Simulation summary

amorphous Ga-Zn oxide (Ga:Zn = 5:1), Ga atom (bonded to 4 O; 2.81 Å from the defect) at an O vacancy holding one H (charge +1; as H on metal; the missing O was bonded to 2 Ga and 1 Zn; nearest metals Ga at 1.6 Å, Zn at 2.3 Å, Ga at 2.8 Å, Ga at 2.8 Å and Ga at 3.2 Å); DFT (r2SCAN) (remark: such values missed their lab check; a learned potential made the glass); nuclear quadrupole coupling constant C_Q of ⁷¹Ga 29.1 MHz; η (EFG) 0.68